| formula | space group | system | theory | shortest C–O bond length, q = +4 [angstrom] | magnitude of the C displacement from its lattice site for defect charge +4 [angstrom] | shortest C–O bond length, q = +1 [angstrom] | magnitude of the C displacement from its lattice site for defect charge +1 [angstrom] | shortest C–O bond length, q = 0 [angstrom] | magnitude of the C displacement from its lattice site for defect charge 0 [angstrom] |
|---|---|---|---|---|---|---|---|---|---|
| ordered Hf₀.₅Zr₀.₅O₂ | Cmmm | carbon substitutional on hafnium | DD-RSH-CAM | 1.26 | 1.26 | 1.27 | 1.23 | 1.28 | 1.23 |